DFT results

| Formula | Symmetry | Functional | Remark | Result |
|---|---|---|---|---|
| tetragonal ZnAlBS4 | I-4 | r2SCAN meta-GGA | signs depend on the cell's orientation | second-harmonic coefficient (d14) -7.87 pm/V; second-harmonic coefficient (d31) -0.48 pm/V |
| genthelvite (Zn4Be3Si3O12S) | - | r2SCAN meta-GGA | signs depend on the cell's orientation | second-harmonic coefficient (d14) 0.20 pm/V |
| triclinic SrAsO3 | P1 | r2SCAN meta-GGA | signs depend on the cell's orientation | second-harmonic coefficient (d23) -0.53 pm/V; second-harmonic coefficient (d16) -0.22 pm/V; second-harmonic coefficient (d11) 0.19 pm/V; second-harmonic coefficient (d32) 0.07 pm/V |
| orthorhombic GaAlP2S8 | P222 | r2SCAN meta-GGA | signs depend on the cell's orientation | second-harmonic coefficient (d14) -0.65 pm/V |
| monoclinic Rb2TiSi6O15 | Cc | r2SCAN meta-GGA | signs depend on the cell's orientation | second-harmonic coefficient (d31) -0.22 pm/V; second-harmonic coefficient (d11) 0.20 pm/V; second-harmonic coefficient (d13) 0.14 pm/V; second-harmonic coefficient (d32) -0.09 pm/V; second-harmonic coefficient (d33) -0.05 pm/V; second-harmonic coefficient (d12) -0.03 pm/V |
| tetragonal BaSrZrO4 | I4mm | r2SCAN meta-GGA | signs depend on the cell's orientation | second-harmonic coefficient (d33) -1.15 pm/V; second-harmonic coefficient (d31) 0.35 pm/V |
| monoclinic ordered Mg0.5Zn0.5Te | Cm | r2SCAN meta-GGA | signs depend on the cell's orientation | second-harmonic coefficient (d31) -17.4 pm/V; second-harmonic coefficient (d11) -14.3 pm/V; second-harmonic coefficient (d12) 11.6 pm/V; second-harmonic coefficient (d33) 7.56 pm/V; second-harmonic coefficient (d32) 4.71 pm/V; second-harmonic coefficient (d13) -2.13 pm/V |
| PbTiO4 | I41md | r2SCAN meta-GGA | signs depend on the cell's orientation | second-harmonic coefficient (d33) 4.23 pm/V; second-harmonic coefficient (d31) 0.20 pm/V |
| NaTb(SO4)2·H2O | P3121 | r2SCAN meta-GGA | signs depend on the cell's orientation | second-harmonic coefficient (d11) 0.01 pm/V |
| monoclinic C12H18BaN8O10 | C2 | r2SCAN meta-GGA | signs depend on the cell's orientation | second-harmonic coefficient (d16) -0.51 pm/V; second-harmonic coefficient (d23) 0.33 pm/V; second-harmonic coefficient (d14) 0.11 pm/V; second-harmonic coefficient (d22) 0.01 pm/V |
| Ga2Se2S | Cc | r2SCAN meta-GGA | signs depend on the cell's orientation | second-harmonic coefficient (d33) -22.3 pm/V; second-harmonic coefficient (d31) 13.8 pm/V; second-harmonic coefficient (d32) 11.4 pm/V; second-harmonic coefficient (d13) -7.70 pm/V; second-harmonic coefficient (d11) -6.50 pm/V; second-harmonic coefficient (d12) -0.17 pm/V |
| cubic Ca8N4S | F-43m | r2SCAN meta-GGA | signs depend on the cell's orientation | second-harmonic coefficient (d14) -23.9 pm/V |
| monoclinic ZnSnAsP | Cc | r2SCAN meta-GGA | signs depend on the cell's orientation | second-harmonic coefficient (d32) 139 pm/V; second-harmonic coefficient (d31) -137 pm/V; second-harmonic coefficient (d11) 40.8 pm/V; second-harmonic coefficient (d13) 9.21 pm/V; second-harmonic coefficient (d33) 3.39 pm/V; second-harmonic coefficient (d12) 2.55 pm/V |
| rhombohedral Cu3NbTeSe3 | R3m | r2SCAN meta-GGA | signs depend on the cell's orientation | second-harmonic coefficient (d33) 21.6 pm/V; second-harmonic coefficient (d31) -13.6 pm/V; second-harmonic coefficient (d22) -5.38 pm/V |
| KSr(CO3)F | P-6m2 | r2SCAN meta-GGA | signs depend on the cell's orientation | second-harmonic coefficient (d22) 1.95 pm/V |
| orthorhombic Li2GeO3 | Cmc21 | r2SCAN meta-GGA | signs depend on the cell's orientation | second-harmonic coefficient (d33) -0.50 pm/V; second-harmonic coefficient (d31) -0.40 pm/V; second-harmonic coefficient (d32) 0.18 pm/V |